Computed values

one Mo-for-Si substitution 4.4 Å deep in C54-type TiSi2(111) with Si termination, axes a < b < c by r2SCAN+rVV10 on rescaled rev-vdW-DF2 geometries (remark: the same calculation in rev-vdW-DF2 missed its lab check on pure metals; the clean surface is partly reconstructed) -> E_sub (Mo replacing Si, solid Mo and Si as references) 1.67 eV
substitutional S on the Si site 0.6 Å below the Ni-terminated δ-Ni2Si(100) surface, axes b < a < c, S relaxes off the site by RPBE on rescaled rev-vdW-DF2 geometries (remark: the same calculation in rev-vdW-DF2 missed its lab check on pure metals; the clean slab may be magnetic) -> ΔE for host + H2S(g) → host with S replacing one Si + H2(g) + Si(s) -0.11 eV
substitutional P at a lattice site 2.3 Å below the stepped Mo(321) surface by BEEF-vdW on rescaled rev-vdW-DF2 geometries (remark: the same calculation in rev-vdW-DF2 missed its lab check on pure metals) -> substitution energy of P for Mo (P referenced to gas-phase PH3 minus 3/2 H2, Mo to solid Mo) -0.02 eV, E_seg (vs. equivalent site 4.0 Å deep, negative when this site is preferred) -0.08 eV
Pt in place of one Ru atom in the top plane of the stepped Ru(10-15) surface by r2SCAN+rVV10 on rescaled rev-vdW-DF2 geometries (remark: the same calculation in rev-vdW-DF2 missed its lab check on pure metals) -> E_sub (Pt replacing Ru, solid Pt and Ru as references) -0.88 eV, E_seg (vs. equivalent site 3.9 Å deep, negative when this site is preferred) -0.85 eV
F-doped Cu(110) (one substitutional dopant, site 3.7 Å below the surface) by BEEF-vdW on rescaled rev-vdW-DF2 geometries (remark: the same calculation in rev-vdW-DF2 missed its lab check on pure metals) -> energy to replace one copper atom with fluorine, referred to gaseous HF less half a molecule of H2 and to solid copper 1.70 eV
Hf in place of one Ru atom 4.2 Å below the Ru/Si-terminated CsCl-type RuSi(110) surface by RPBE on rescaled rev-vdW-DF2 geometries (remark: the same calculation in rev-vdW-DF2 missed its lab check on pure metals) -> E_sub (Hf replacing Ru, solid Hf and Ru as references) 1.68 eV
Pt-doped Rh(110) (one substitutional dopant, site 4.0 Å below the surface) by r2SCAN+rVV10 on rescaled rev-vdW-DF2 geometries (remark: the same calculation in rev-vdW-DF2 missed its lab check on pure metals) -> E_sub (Pt replacing Rh, solid Pt and Rh as references) -0.05 eV, E_seg (vs. equivalent site 5.2 Å deep, negative when this site is preferred) 0.00 eV
one arsenic atom incorporated on the silicon sublattice in the outermost plane of the silicon-terminated (011) face of PtSi, axes b < a < c by rev-vdW-DF2 (remark: this method missed its lab check on pure metals) -> substitution energy of As for Si (As referenced to gas-phase AsH3 minus 3/2 H2, Si to solid Si) -1.07 eV, E_seg (vs. equivalent site 5.1 Å deep, negative when this site is preferred) -1.40 eV